First-principles data

At the RPBE//rev-vdW-DF2 level, H2* dissociation to 2 H* on Ru(10-15) pre-covered with 11.8 O atoms/nm² (surface cell area 1.35 nm²) (remark: the search may have missed a lower arrangement of the layer; no saddle, and the path may rise further) shows a height of the proposed path's energy maximum above the individually adsorbed products of 0.07 eV and a maximum energy along the proposed reaction path, relative to the gas-phase reactant of 0.27 eV. According to rev-vdW-DF2, H transfer from adsorbed Si2H6 to the surface, leaving adsorbed SiH3SiH2, on Si-terminated C54-TiSi2(111) already bearing 3.7 N(CH3)2 per square nanometer (surface cell area 1.36 nm²) (remark: this method missed its lab check on clean surfaces' barriers; the layer rearranges into a higher form than its reference, and a lower one may exist; the barrier may be far too high, as the top wasn't joined to the reactant; no saddle, as the path falls straight to the products) has a height of the proposed path's energy maximum above the individually adsorbed products of 1.10 eV and a maximum energy along the proposed reaction path, relative to the gas-phase reactant of 0.42 eV. At the rev-vdW-DF2 level, H2* dissociation to 2 H* on Ir(111) pre-covered with 6.8 I atoms/nm² (surface cell area 1.03 nm²) (remark: this method missed its lab check on clean surfaces' barriers; getting through the layer probably has a higher barrier; no saddle was found on the path) shows a height of the proposed path's energy maximum above the individually adsorbed products of 0.20 eV and a maximum energy along the proposed reaction path, relative to the gas-phase reactant of 0.17 eV. According to rev-vdW-DF2, MoF6* → MoF5* + F* on Mo(110) precovered with 7.1 F/nm² (surface cell area 1.12 nm²) (remark: this method missed its lab check on clean surfaces' barriers; the layer rearranges into a higher form than its reference, and a lower one may exist; it may split as it lands; no saddle, as the path falls straight to the products; further bonds break past the saddle; the top lies below the separated reactants or products) has a height of the proposed path's energy maximum above the individually adsorbed products of 1.60 eV.